DFT results

Compound; Symmetry; Case; Functional; Remark; Result
trigonal Mo3V2Nb4; P-3m1; (11-20) facet, t_film = 9.0 Å; r²SCAN+SOC; -; surface energy γ 2.56 J/m²
Hf4CN3; P4/mmm; -; GGA-PBEsol; -; "near-Fermi-level density of states (DOS, window half-width ≈ 0.2 eV) 0.266 states/eV per atom; VRH shear modulus G 180.9 GPa; isotropic Young's modulus in the Voigt–Reuss–Hill (VRH) scheme 445.1 GPa; elastic stiffness c11 507.7 GPa; elastic stiffness c12 204.2 GPa; elastic stiffness c13 110.3 GPa"
cubic Ag3NaS2; Fd-3m; neutral Ag(Na), 24-site supercell, all Δμ = 0 relative to the elemental phases; rev-vdW-DF2; doubtful: it includes the strain energy of another functional's geometry; E_f 2.05 eV
orthorhombic Sc5Sb4Bi; Immm; Sn(Sb) (site 2 of 2), x_Sn = 25%; HSE; -; near-Fermi-level density of states (DOS, window half-width ≈ 0.4 eV) 0.230 states/eV per atom
monoclinic CdNa6Ge2; C2/m; neutral Na(Cd), supercell size: 36 atoms; r²SCAN; -; greatest distance moved by any host atom 0.243 Å
rhombohedral ZrY2CaO6; R3; Ba(Y) (site 2 of 2), 1 in every 8 substituted; r²SCAN; -; "theoretical largest eigenvalue gap in the neighborhood of the Fermi level 5.035 eV; theoretical energy of the lowest unoccupied state relative to the highest occupied state 0.000 eV"
hexagonal BiCuSr; P-6m2; -; PBEsol+SOC; -; near-Fermi-level density of states (DOS, window half-width ≈ 0.4 eV) 0.302 states/eV per atom
trigonal Cu8PdSc3; P3m1; neutral V(Sc) (next to 12 Cu, 1 Pd and 3 Sc), 36-site supercell, all Δμ = 0 relative to the elemental phases; PET-OMat-S (machine-learned potential); -; E_f 2.22 eV
TiHfCN; Pmm2; Bi substituting for Ti (next to 2 C and 4 N), 1 in 8; r²SCAN+SOC; -; near-Fermi-level density of states (DOS, window half-width ≈ 0.4 eV) 0.243 states/eV per atom
monoclinic NiScF5; C2/c; neutral V(F) (3-fold site), supercell size: 28 atoms; GGA-PBEsol; not the ground state; "theoretical largest eigenvalue gap in the neighborhood of the Fermi level 0.769 eV; theoretical energy of the lowest unoccupied state relative to the highest occupied state 0.769 eV"
Hf2Zr2NbN5; I4mm; (110) surface, 9.0 Å film; MACE-MPA-0 (machine-learned potential); -; surface energy γ 1.31 J/m²
tetragonal Cs2SeF2Cl4; I4/mmm; Bi(Se), 1 in every 4 substituted; r²SCAN+D3(BJ)-ATM; -; "net spin magnetic moment per cell 1 μB; maximum spin magnetic moment on a single atom 0.136 μB"